crystal & symmetry & case & method & remark & result \\
\hline
gallium(III) nitride (GaN) & - & Co_{Ga} defect, [defect] = 1×10²⁰ cm⁻³, q = +2, ignoring scattering from mobile carriers & PBEsol (partly with r2SCAN force constants) + T-matrix and Boltzmann transport & the same calculation in r2SCAN missed its lab check on dopants that give free carriers; the change in the bonds probably reaches beyond the atoms calculated; from a small supercell, whose images affect the defect strongly & mean phonon-defect scattering rate from the mass change alone (1 THz) 0.0012 ns⁻¹; mean phonon-defect scattering rate from the mass change alone (1.5 THz) 0.0061 ns⁻¹; mean phonon-defect scattering rate from the mass change alone (2 THz) 0.020 ns⁻¹; mean phonon-defect scattering rate from the mass change alone (3 THz) 0.12 ns⁻¹; mean phonon-defect scattering rate from the mass change alone (4 THz) 0.68 ns⁻¹; mean phonon-defect scattering rate from the mass change alone (6 THz) 3.7 ns⁻¹ \\
cassiterite (stannic oxide) & - & Cl_{O} defect, [defect] = 1×10²⁰ cm⁻³, q = +1, ignoring scattering from mobile carriers & HSE06 (partly with r2SCAN force constants) + T-matrix and Boltzmann transport & the same calculation in r2SCAN missed its lab check on dopants that give free carriers; rough, as an atom is too loosely held to be harmonic & mean phonon-defect scattering rate from the mass change alone (1.5 THz) 0.020 ns⁻¹; mean phonon-defect scattering rate from the mass change alone (2 THz) 0.061 ns⁻¹; mean phonon-defect scattering rate from the mass change alone (3 THz) 0.29 ns⁻¹; mean phonon-defect scattering rate from the mass change alone (4 THz) 2.3 ns⁻¹; mean phonon-defect scattering rate from the mass change alone (6 THz) 26 ns⁻¹; mean phonon-defect scattering rate from the mass change alone (8 THz) 11 ns⁻¹ \\
beta-carborundum & - & Co_{Si} defect, 1 × 10²⁰ cm⁻³ neutral defects, each with 1 unpaired spin & PBEsol (partly with r2SCAN force constants) + T-matrix and Boltzmann transport & the same calculation in r2SCAN missed its lab check; leaves out scattering by the defect's spin or reorientation; rough, as its spin state depends on the k-points; rough, as an atom is too loosely held to be harmonic & mean phonon-defect scattering rate from the mass change alone (2 THz) 0.10 ns⁻¹; mean phonon-defect scattering rate from the mass change alone (3 THz) 0.63 ns⁻¹; mean phonon-defect scattering rate from the mass change alone (4 THz) 2.8 ns⁻¹; mean phonon-defect scattering rate from the mass change alone (6 THz) 42 ns⁻¹; mean phonon-defect scattering rate from the mass change alone (8 THz) 90 ns⁻¹; mean phonon-defect scattering rate from the mass change alone (12 THz) 40 ns⁻¹ \\
ZnTe & F-43m & Si on Zn's site, neutral, Si relaxed off the site, like an interstitial beside a vacancy, 1e20 defects/cm³ & HSE06 (partly with r2SCAN force constants) + T-matrix and Boltzmann transport & the same calculation in r2SCAN missed its lab check & mean phonon-defect scattering rate from the mass change alone (0.5 THz) 0.0080 ns⁻¹; mean phonon-defect scattering rate from the mass change alone (1 THz) 0.19 ns⁻¹; mean phonon-defect scattering rate from the mass change alone (1.5 THz) 2.4 ns⁻¹; mean phonon-defect scattering rate from the mass change alone (2 THz) 10 ns⁻¹ \\
IGZO (ZnInGaO₄) & R3m & Ag_{In} defect, ordered structure, neutral charge state, 2 unpaired electrons, defect concentration 1×10²⁰ cm⁻³ & r2SCAN + T-matrix and Boltzmann transport & this method missed its lab check; leaves out scattering by the defect's spin or reorientation; the change in the bonds probably reaches beyond the atoms calculated; the real, disordered material conducts heat much less well & mean phonon-defect scattering rate from the mass change alone (0.5 THz) 5.9e-05 ns⁻¹; mean phonon-defect scattering rate from the mass change alone (1 THz) 0.00095 ns⁻¹; mean phonon-defect scattering rate from the mass change alone (1.5 THz) 0.0053 ns⁻¹; mean phonon-defect scattering rate from the mass change alone (2 THz) 0.016 ns⁻¹; mean phonon-defect scattering rate from the mass change alone (3 THz) 2.1 ns⁻¹; mean phonon-defect scattering rate from the mass change alone (4 THz) 0.43 ns⁻¹ \\